First-principles data

reaction HfH(cyclo[CCHCHCHCH])(NH)Cl* → Hf(cyclo[CCHCHCHCH])(NH)Cl* + H* on Hf/N-terminated HfN(100) by harmonic transition-state theory on optB88-vdW//rev-vdW-DF2 (remark: the same calculation in rev-vdW-DF2 missed its lab check on barriers) → log10 of the forward rate coefficient in s⁻¹ at 200 °C 5.0, log10 of the forward rate coefficient in s⁻¹ at 300 °C 6.3, log10 of the forward rate coefficient in s⁻¹ at 400 °C 7.2, log10 of the site-normalized backward rate constant in s⁻¹ at unit coverages, 300 °C 9.8
amorphous 1:2:1 indium-gallium-zinc oxide, In atom (bonded to 4 O; to 5 O without the defect; 2.75 Å from the defect) at an O vacancy (charge +2; the missing O was bonded to 1 In, 1 Ga and 1 Zn; nearest metals Zn at 2.5 Å, In at 2.8 Å, Ga at 2.9 Å, Ga at 3.2 Å and Zn at 3.3 Å) by r²SCAN (remark: not checked against measurements; a learned potential made the glass; without the cell's charged background, about 0.2 eV higher per unit of positive charge; with the core hole its sign may differ) → In 1s binding energy shift in the initial-state approximation, relative to the In mean in the pristine film 0.72 eV, initial-state ΔBE(In 1s) vs. the same atom without the defect 0.51 eV
amorphous InGaZnO4 (cooled at 3 K/ps), O atom (neighbours Ga at 1.88 Å (which has 4 O), Ga at 1.88 Å (5 O), In at 2.07 Å (5 O); 3.93 Å from the defect) at an O vacancy (charge 0; the missing O was bonded to 2 In, 1 Ga and 1 Zn; nearest metals Zn at 1.5 Å, In at 1.9 Å, Ga at 2.1 Å, In at 3.0 Å and Ga at 3.6 Å) by r2SCAN with half a core hole (remark: such values missed their lab check; a learned potential made the glass; includes a lasting rearrangement of the glass) → chemical shift of the O K absorption edge onset vs. the same atom with the defect absent 0.14 eV, O K-edge absorption centroid shift relative to the same atom without the defect 0.01 eV
cubic Ga3AlP4 [P-43m], substitutional Ge impurity at the Al site, alloy with ordered site occupancies by r2SCAN with HSE06 band edges + a hydrogenic model with r2SCAN's band mass (remark: this method missed its lab check) → E(1+/0) - E_VBM 2.25 eV, E_CBM - E(1+/0) 0.04 eV
Si, substitutional W dopant, charge -1, spin 1/2, about D2d symmetry, nucleus: Si with 4 Si at 2.35 to 2.36 Å, 3.88 Å from the atom with the most spin, mean of 8 alike by HSE (remark: the isotropic part lacks core polarization) → isotropic hyperfine interaction with the ²⁹Si nucleus -0.88 MHz, b(²⁹Si) (A∥ = a + 2b) -0.81 MHz
Ir(111) (clean), band of the bend of CH bonded to two C and Co (mixed with the C-C stretch of CH bonded to two C and Co; the highest in wavenumber of 6 such; 2 modes per cell) at the reacting site after the step CoCp(CO)2 → Co(C5H5)(CO)* + CO*, A_cell = 1.0 nm² by r2SCAN+rVV10 (remark: not checked against measurements; the product may have lower forms) → infrared intensity per cell for polarization perpendicular to the surface 0.4 km/mol
(0001) surface of β-Si3N4 terminated by NH2 (6.0 nm⁻²) and NH (6.0 nm⁻²), etch step (*N)2(*NH)Ti(NH2) + HF(g) → (*N)2(*NH)TiF + NH3(g) (HF replacing NH2; Ti in place of the reacting Si atom), 1.50 nm² slab model by r2SCAN+rVV10 (remark: a proton is already shared or passed in the adsorbed state) → ZPE correction to the reactant adsorption energy 0.15 eV
amorphous Ga-Zn oxide (Ga:Zn = 1:1), O atom (bonded to 1 Ga and 3 Zn; 3.15 Å from the defect) at an O vacancy (charge 0; the missing O was bonded to 3 Ga; nearest metals Ga at 1.5 Å, Ga at 1.9 Å, Ga at 2.1 Å, Zn at 3.2 Å and Zn at 3.6 Å) by LAK on r2SCAN geometries (remark: such values missed their lab check; a learned potential made the glass; includes a lasting rearrangement of the glass; the sign means little, as η is near 1) → electric quadrupole coupling constant C_Q of the O-17 nucleus -1.93 MHz